Simulation summary

crystal, case, functional, remark, result
gas-phase reaction Ta(NtBu)(OEt)3 → Ta(NtBu)(OEt)2 + OEt, -, PBE0-D3(BJ), -, Ta-O bond length to the leaving ligand in the reactant 1.898 Å; total Wiberg-Mayer bond index to the leaving ligand 0.92; relaxed force constant of the bond that breaks 390 N/m; Bader fragment charge of the leaving ligand before dissociation -0.62 e; De to unrelaxed fragments 499 kJ/mol
SiH* → H* + Si* on Mo(321), -, harmonic transition-state theory on rev-vdW-DF2, this method missed its lab check on barriers, log10 k_fwd (s⁻¹) at 200 °C 12.9; log10 k_fwd (s⁻¹) at 300 °C 12.9; log10 k_fwd (s⁻¹) at 400 °C 12.9; log10 of the backward rate constant in site⁻¹ s⁻¹ at 300 °C and unit coverages 7.1
a shorted capacitor of tetragonal (P4mm) BaTiO3 (001) between RuO2-ended SrRuO3(001) electrodes, "17 cation planes thick, ending in BaO, at -3% biaxial strain, cubic perovskite SrRuO3 strained to fit the film, abrupt single-domain model, at the interface that the polarization points toward", r2SCAN+rVV10, not checked against measurements, "Ba(film)–Ru(electrode) contacts per unit interface area 27.0 per nm²; minimum d(Ba–Ru) across the interface (film Ba, electrode Ru) 3.37 Å; average length of interfacial contacts between Ba atoms of the film and Ru atoms of the electrode 3.37 Å; Ba(film)–Sr(electrode) contacts per unit interface area 6.8 per nm²; minimum d(Ba–Sr) across the interface (film Ba, electrode Sr) 4.03 Å; average length of interfacial contacts between Ba atoms of the film and Sr atoms of the electrode 4.03 Å"
H_i in low-density a-InGaZnO4 (ρ = 4.75 g/cm³), "structure 2, 168 atoms per cell", DD-PBE0, a learned potential made the glass; not checked against measurements, "charge transition level ε(+1/-1) below the CBM using the lowest-energy site of each charge state (-1 state restricted to the hydride) -0.04 eV; CTL (+1/-1) depth from the CBM, most stable site at each charge 0.40 eV"